Calculated properties

[r2SCAN] Rh6CuIn5 in Cmmm, orthorhombic: electrons per atom (filled shells, In 5p) = 2.0, band centre from the Fermi level (filled shells, In 5p) = -3.99 eV